Task: estimate the hybrid DFT (HSE06) result for monoclinic Cu<sub>2</sub>Ga<sub>2</sub>STe<sub>3</sub> in No. 5 (+2% biaxial strain in the (001) plane).
Answer: longest distance from Ga to its first shell of neighbours 2.651 Å and strain normal to the (001) plane -1.729 %

Task: estimate the hybrid DFT (HSE06) result for monoclinic gallium niobium oxide (GaNbO<sub>4</sub>) in No. 12 (+1.5% biaxial strain in the (010) plane).
Answer: longest distance from Ga to its first shell of neighbours 2.160 Å and strain normal to the (010) plane -1.205 %

Task: estimate the DFT (r2SCAN) result for orthorhombic scandium gallium aluminum nitride (ScGaAl<sub>2</sub>N<sub>4</sub>) in No. 65 (+1.2% uniaxial strain along [100]).
Answer: longest distance from Ga to its first shell of neighbours 2.097 Å and mean transverse strain -0.249 %

Task: estimate the DFT (r2SCAN) result for monoclinic Fe-Al-Ga compound Fe<sub>2</sub>Al<sub>3</sub>Ga in No. 5 (-0.5% biaxial strain in the (001) plane).
Answer: longest distance from Ga to its first shell of neighbours 2.660 Å and strain normal to the (001) plane 0.235 %

Task: estimate the DFT (r2SCAN) result for orthorhombic GaAlNAs in No. 17 (-2% biaxial strain in the (010) plane).
Answer: longest distance from Ga to its first shell of neighbours 2.075 Å and strain normal to the (010) plane 2.194 %

Q: What does DFT (r2SCAN) give for monoclinic Ga<sub>3</sub>AlPSb<sub>3</sub> in No. 8 (-1% biaxial strain in the (010) plane)?
A: The longest distance from Ga to its first shell of neighbours is 2.673 Å and the strain normal to the (010) plane is 0.581 %.

Q: What does DFT (r2SCAN) give for orthorhombic Zr-Cu-Ni-Ga compound ZrCu<sub>2</sub>Ni<sub>2</sub>Ga in No. 44 (+1% biaxial strain in the (001) plane)?
A: The longest distance from Ga to its first shell of neighbours is 3.005 Å and the strain normal to the (001) plane is -1.213 %.

Task: estimate the DFT (r2SCAN) result for orthorhombic InGaAsSb in No. 25 (-1.5% uniaxial strain along [100]).
Answer: longest distance from Ga to its first shell of neighbours 2.644 Å and mean transverse strain 0.373 %